Cs$_2$AgAuTiS$_4$ (C222), 1.5 GPa
functional: HSE06
calculated band gap: 2.11 eV